We ran B3LYP-D4/C-PCM with 12 explicit outer waters on [Sc(C₂H₅O₇P₂)(H₂O)₄] in aqueous solution (pentagonal bipyramidal, singlet, ligand bound by 3 phosphoryl O, protonated at alcohol O and phosphoryl O; ligand, in any protonation state: 1-hydroxyethane-1,1-diphosphonate) and found that its average distance from scandium to the bound phosphoryl oxygen is 2.177 angstrom, its mean Sc–O(aqua) distance is 2.209 angstrom, its number of solute–outer water hydrogen bonds with the solute as donor is 7 and its number of HOH···solute hydrogen bonds from the outer waters is 8.